{"compound": "tetragonal NaAlSe2", "space_group": "I-42d", "system": "(110) surface plane, 11.7 Å film", "method": "DFT-PBEsol", "surface energy [J/m2]": 0.46}
{"compound": "Pb2STe", "space_group": "R3m", "system": "(11-20) surface, 6.4 Å film", "method": "DFT-PBEsol", "computed smallest direct gap [eV]": 1.173}